ScYAlN3 (P3m1) by MACE-MPA-0 (machine-learned potential) → shear modulus (VRH average) 107.6 GPa, isotropic Young's modulus in the Voigt–Reuss–Hill (VRH) scheme 269.5 GPa, elastic stiffness coefficient c11 333.5 GPa, elastic stiffness coefficient c12 127.0 GPa, elastic stiffness coefficient c13 81.45 GPa, elastic stiffness coefficient c33 382.5 GPa
NbW₂Mo₃ (C2/m) by PET-MAD-S 1.6 (machine-learned potential) → shear modulus (VRH average) 95.68 GPa, isotropic Young's modulus in the Voigt–Reuss–Hill (VRH) scheme 245.7 GPa, Voigt-Reuss-Hill Poisson ratio ν_VRH 0.284, longitudinal sound velocity vl (polycrystalline) 4.971 km s⁻¹, S-wave velocity of the polycrystalline material 2.731 km s⁻¹, elastic-constant Debye temperature TD 358.6 K
ZrW₂MoN₄ (P3m1) by PET-OMAD-S (machine-learned potential) → shear modulus (VRH average) 213.2 GPa, isotropic Young's modulus in the Voigt–Reuss–Hill (VRH) scheme 524.3 GPa, elastic stiffness coefficient c11 527.4 GPa, elastic stiffness coefficient c12 185.7 GPa, elastic stiffness coefficient c13 208.9 GPa, elastic stiffness coefficient c33 672.5 GPa
Li₇Au₂N₃ (R3̄m) by GGA-PBE → shear modulus (VRH average) 38.57 GPa, isotropic Young's modulus in the Voigt–Reuss–Hill (VRH) scheme 96.97 GPa, elastic stiffness coefficient c11 106.6 GPa, elastic stiffness coefficient c12 29.77 GPa, elastic stiffness coefficient c13 25.03 GPa
wurtzite cadmium(II) sulfide by PET-OMat-S+D3(BJ) (machine-learned potential) → shear modulus (VRH average) 15.85 GPa, isotropic Young's modulus in the Voigt–Reuss–Hill (VRH) scheme 43.60 GPa, Voigt-Reuss-Hill Poisson ratio ν_VRH 0.376, longitudinal sound velocity vl (polycrystalline) 4.092 km s⁻¹, S-wave velocity of the polycrystalline material 1.825 km s⁻¹, elastic-constant Debye temperature TD 209.1 K; vs measured: shear modulus 15 GPa (hexagonal, 293 K, polycrystal average from single-crystal data), Young's modulus 42 GPa (hexagonal, polycrystal, 293 K), Poisson's ratio 0.38 (hexagonal, 293 K, polycrystal average from single-crystal data), longitudinal speed of sound 4.24 km/s (wurtzite), transverse speed of sound 1.76 km/s, Debye temperature 215 K (hexagonal)
KCdF₃ (potassium cadmium trifluoride) (Pm3̄m), lattice parameters set to KMnF₃ values by GGA-PBEsol → shear modulus (VRH average) 26.75 GPa, isotropic Young's modulus in the Voigt–Reuss–Hill (VRH) scheme 74.92 GPa, elastic stiffness coefficient c11 240.7 GPa, elastic stiffness coefficient c12 68.06 GPa, elastic stiffness coefficient c44 8.78 GPa, Voigt-Reuss-Hill Poisson ratio ν_VRH 0.401
cubic cesium tin tribromide (Pm3̄m) by MACE-MPA-0 (machine-learned potential) → shear modulus (VRH average) 9.33 GPa, isotropic Young's modulus in the Voigt–Reuss–Hill (VRH) scheme 24.02 GPa, elastic stiffness coefficient c11 41.56 GPa, elastic stiffness coefficient c12 7.44 GPa, elastic stiffness coefficient c44 6.08 GPa, Voigt-Reuss-Hill Poisson ratio ν_VRH 0.287
Ba₂ZrSnO₆ (P4/mmm) by GGA-PBE → shear modulus (VRH average) 90.53 GPa, isotropic Young's modulus in the Voigt–Reuss–Hill (VRH) scheme 224.1 GPa, elastic stiffness coefficient c11 267.6 GPa, elastic stiffness coefficient c12 77.79 GPa, elastic stiffness coefficient c13 79.62 GPa